Computed values

Crystal	Symmetry	Method	Result
Ce2PoO6	P-3m1	r²SCAN	distance to the next valence band 0.54 eV
La₃Rh₄In₄	Immm	r²SCAN	plasma frequency 3.26 eV; rms Fermi velocity 4.22 ×10⁵ m/s; resistivity times mean free path 21.0 ×10⁻¹⁶ Ω m²; lowest plasma frequency 2.58 eV; highest plasma frequency 4.04 eV; resistivity times mean free path along best axis 14.2 ×10⁻¹⁶ Ω m²